{"formula": "LaCuO3", "sg": "R-3c", "case": "Nb substituting for Cu, 1 in 8", "xc": "HSE06", "remark": "doubtful: a missing or small moment may come from starting with too little spin, or none", "substitutional energy [eV]": -10.82}
{"formula": "Mn3FeNi12", "sg": "Cmmm, #65", "case": "neutral V_{Ni} (site 4 of 5), 32-atom host supercell", "xc": "r²SCAN", "average displacement of first-nearest-neighbor atoms away from the defect site [Å]": -0.017, "maximum host-atom displacement [Å]": 0.060}
{"formula": "CsKSiH6", "sg": "F-43m, #216", "case": "Sb_{Si}, 1 of 8 replaced", "xc": "HISS", "remark": "doubtful", "net spin magnetisation per cell [μ_B]": 1}
{"formula": "KLaSSe", "sg": "R3m, #160", "xc": "PBEsol", "min. optical phonon freq. at Γ (imag. as negative) [cm-1]": 93.40}
{"formula": "(110) La3AuGa2 surface", "sg": "P4/mmm, #123", "case": "5.3 Å thin film", "xc": "r²SCAN", "WF [eV]": 2.72}
{"formula": "dreyerite (BiVO4)", "case": "In_{Bi}, 1 of 8 replaced", "xc": "r2SCAN+SOC", "substitutional energy [eV]": -0.93}
{"formula": "KAgF6", "sg": "R-3m, #166", "case": "Hg_{Ag}, 1 of 4 replaced", "xc": "LDA", "net spin magnetisation per cell [μ_B]": 1, "largest atomic spin magnetic moment [μ_B]": 0.243}
{"formula": "SrAgIn2", "sg": "Cmcm, #63", "case": "neutral V_{Sr}, 32-atom host supercell", "xc": "r²SCAN", "average DOS within approximately ±0.4 eV of the Fermi level [states/eV per atom]": 0.390}
{"formula": "Ba3In4Ge2", "sg": "C2/m, #12", "case": "neutral V_{In} (next to 1 Ge and 2 In), 27-atom host supercell", "xc": "optB88-vdW", "average DOS within approximately ±0.4 eV of the Fermi level [states/eV per atom]": 0.388}
{"formula": "CdSnZnO3", "sg": "P21/m, #11", "case": "Cu_{Zn}, 1 of 4 replaced", "xc": "PBEsol+SOC", "calculated max. energy gap near EF [eV]": 0.246, "calculated energy separation between the highest filled and lowest empty states [eV]": 0.246}
{"formula": "Mg7ZnO8", "sg": "Cm", "case": "F substituting for O (site 3 of 8), 1 in 32", "xc": "r²SCAN", "substitutional energy [eV]": 1.09}
{"formula": "LaFBrI", "sg": "R3m", "case": "Te substituting for I, 1 in 7", "xc": "r2SCAN+D4", "substitutional energy [eV]": 2.61}
{"formula": "(110) Na2LiCoH6 surface", "sg": "Fm-3m, #225", "case": "4.9 Å thin film", "xc": "SOGGA", "valence band maximum below the vacuum level [eV]": 4.03}
{"formula": "FeNi4Al3", "sg": "Cmmm, #65", "xc": "r²SCAN", "remark": "not the ground state; doubtful", "formation energy per atom [eV atom⁻¹]": -0.51}
{"formula": "(11-20) InAl3As3Sb surface", "sg": "R3m, #160", "case": "8.4 Å thin film", "xc": "r²SCAN", "surface energy γ [J m-2]": 0.64}
{"formula": "TiTa2Ru4Al", "sg": "P4/mmm, #123", "xc": "PET-MAD-S 1.6 (machine-learned potential)", "volume [Å³/atom]": 15.0}